crystal, case, functional, remark, relative contribution of the named vibration to the band [%]
β-phase Si3N4 (0001) surface with areal densities of 6.0 NH2/nm² and 6.0 NH/nm², "band of the Hf-N stretch of NH2 bonded to Hf (mixed with the rock of NH2 bonded to Hf and Si; one mode per cell) at the reacting site after the step N-HfCl3* + NH3 → N-HfCl2(NH2)* + HCl (earlier: HfCl4 binds at N-H and loses Cl as HCl), 1.5 nm² surface cell", r2SCAN+rVV10, "the product may have lower forms; less sure, as it couples to atoms that were held", 44
α-quartz SiO2(0001) with 9.7 geminal silanols per nm², "band of the Si-O stretch of OH bonded to Si (mixed with the bend of OH bonded to Si; motion of the slab's own bonds; the lower in wavenumber of 2 such; one mode per cell) at the reacting site after the step O-H* + HfCl4 → O-HfCl3* + HCl, 1.4 nm² cell", r2SCAN+rVV10, "the product may have lower forms; less sure, as it couples to atoms that were held", 48